Calculated properties

CoPtNi2 intermetallic [Pmmm, #47]; PBEsol; net magnetization: 0.85 μB per atom
AsTaF8 [Cmmm, #65], using the SbTaF8 cell parameters; PBE+D3(BJ); electron band mass: 2.22 m0
ordered Sn0.5Si0.5O2 [P21/c, #14]; MACE-MPA-0 (machine-learned potential); heat of formation: -2.22 eV/atom
MoTiN2 [R3m]; PET-OMAD-S (machine-learned potential); single-crystal elastic constant C11: 245.2 GPa; single-crystal elastic constant C12: 217.9 GPa; single-crystal elastic constant C13: 188.3 GPa; single-crystal elastic constant C33: 495.0 GPa; single-crystal elastic constant C44: -228.7 GPa
ordered Mg0.5Zn0.5O [P4/mmm, #123], -1.5% [110] uniaxial strain; PBE; E_strained − E_unstrained: 1.402 meV/atom; tension-positive uniaxial stress: -3.219 GPa
LaCu2Si2 [I4/mmm]; LDA; electronic density of states near the Fermi level (within about 0.2 eV): 0.280 states/eV per atom
indium gallium nitride (In2GaN3) [I4/mmm, #139]; PBEsol; GH: 109.1 GPa; VRH Young's modulus: 273.2 GPa; single-crystal elastic constant C11: 350.6 GPa; single-crystal elastic constant C12: 74.53 GPa; single-crystal elastic constant C13: 129.2 GPa
Th2FeS5 [C2/c], spins ferromagnetic; PBEsol; net magnetization: 0.45 μB per atom
calcium magnesium iron hydride (CaMgFeH6) [F-43m, #216], +0.75% (110) biaxial strain; PBEsol; volumetric mass density: 2.821 g/cc; average nearest-neighbor distance ⟨dNN⟩: 1.749 Å; shortest Ca–X distance (X in the first shell): 2.344 Å; longest Ca–neighbour distance in the first coordination sphere: 2.370 Å; (110) out-of-plane strain: -0.417 %
tungsten sulfide (WS2) [P63/mmc, #194], +1.5% (0001) biaxial strain; GFN1-xTB (tight binding); theoretical minimum direct band gap: 1.907 eV; vs experimental value: unstrained WS2 (P63/mmc): smallest direct gap = 2.0 eV (300 K, A exciton transition energy, exciton binding not added)
nickel gallium sulfide (NiGa2S4) [C2/m, #12], +0.5% [010] uniaxial strain; LDA; net magnetization: 0.00 μB per atom
tin zinc oxide (Sn2Zn3O5) [Imm2, #44]; SevenNet-l3i5 (machine-learned potential); atomic volume: 16.9 Å3/atom
BiInSb4Te9, two-dimensional (2D) nanosheet, biaxially strained in plane by +1.6%; HSE06@PBE; theoretical minimum direct band gap: 1.094 eV
CuO, sheet, on the lattice of SnO; WC; electronic density of states near the Fermi level (within about 0.2 eV): 0.425 states/eV per atom
lead titanium oxide (PbTiO3) [R32, #155]; HSE06; theoretical band gap: 1.42 eV
ordered NiSi0.5Ge0.5 [Pmc21, #26]; r2SCAN (remark: doubtful: it includes the strain energy of another functional's geometry); heat of formation: -0.35 eV/atom
Pb3As2O8 [C2, #5]; PBE+U (remark: doubtful); mh* (harmonic average over directions): 2.198 m0
KTiPCl [R3m], -4.5% uniaxial strain along [0001]; PBEsol; electronic density of states near the Fermi level (within about 0.2 eV): 0.495 states/eV per atom; ⟨vF⟩: 0.941 10⁵ m/s; degree of spin polarisation around EF: 91.36 %; maximum site-projected spin moment: 0.688 Bohr magnetons; E_strained − E_unstrained: 9.637 meV/atom; tension-positive uniaxial stress: -2.868 GPa
lead titanium tin oxide (Pb3Ti2SnO9) [Cm, #8]; BLYP (remark: without LO-TO splitting); top zone-centre optical mode: 795 cm⁻¹
Fe2PtNi9 [P4/mmm]; WC; net magnetization: 0.93 μB per atom
NiPtSe2 [P-3m1]; PBE; atomic volume: 17.3 Å3/atom
tungsten molybdenum nitride (WMo2N3) [C2/m, #12], +3% (001) biaxial strain; PET-MAD-S 1.6 (machine-learned potential); atomic volume: 10.3 Å3/atom
Ag3Cu3In2 intermetallic [Pmm2, #25], -2% [100] uniaxial strain; PET-OMat-S (machine-learned potential) (remark: doubtful: it relaxed to a cell whose proportions differ from the given one's by over 8%); E_strained − E_unstrained: 1.872 meV/atom; tension-positive uniaxial stress: -1.744 GPa
hafnium tantalum carbide (Hf2Ta5C7) [I4/mmm, #139], +2% [110] uniaxial strain; SevenNet-0 (machine-learned potential); E_strained − E_unstrained: 7.268 meV/atom; tension-positive uniaxial stress: 9.919 GPa